Simulation summary

[r²SCAN] Al3Sc (Pm-3m), free-standing 0.61 nm thick (100) film, 3 atomic layers, both faces Al-terminated, 300 K, current along [011] (remark: not checked against measurements): width-normalised Sharvin conductance GSh/W = 5.43 G₀/nm, ballistic conductance per unit area = 0.687 ×10¹⁵ S/m², conductance per unit cross section relative to bulk in the ballistic limit = 1.20, σ/σ_bulk in the constant relaxation time approximation with τ = τ_bulk = 0.834
[r²SCAN] AlRu (Pm3̄m, #221), unsupported (111) film with a thickness of 1.12 nm, made, 13-atomic-layer slab, Al termination on both surfaces, 300 K, current ∥ [101̄] (remark: not checked against measurements): ballistic conductance per unit width at E − EF = -0.2 eV = 12.4 G₀/nm, ballistic conductance per unit width at E − EF = -0.1 eV = 11.5 G₀/nm, ballistic conductance per unit width at E − EF = +0.1 eV = 9.41 G₀/nm, ballistic conductance per unit width at E − EF = +0.2 eV = 7.43 G₀/nm
[RPBE on rescaled r²SCAN geometries] Rh (Fm-3m), free-standing 1.14 nm thick (100) film, 6 atomic layers, with 6.9 O atoms/nm² adsorbed in an ordered layer on the top face, 300 K, current along [001] (remark: not checked against measurements): ballistic conductance per unit width at E − EF = -0.2 eV = 21.2 G₀/nm, ballistic conductance per unit width at E − EF = -0.1 eV = 21.3 G₀/nm, ballistic conductance per unit width at E − EF = +0.1 eV = 21.2 G₀/nm, ballistic conductance per unit width at E − EF = +0.2 eV = 21.9 G₀/nm
[RPBE on rescaled r²SCAN geometries] NbAs (I4₁md, #109), unsupported (112) film with a thickness of 0.45 nm, made, thickness: 4 atomic layers, surfaces: nonequivalent, top termination: Nb, temperature: 300 K, current direction: [111̄] (remark: not checked against measurements; gapped, so only thermal carriers conduct and the value is very unsure): width-normalised Sharvin conductance GSh/W = 0.135 G₀/nm, ballistic conductance per unit area = 0.0230 ×10¹⁵ S/m², conductance per unit cross section relative to bulk in the ballistic limit = 0.721, σ/σ_bulk in the constant relaxation time approximation with τ = τ_bulk = 0.428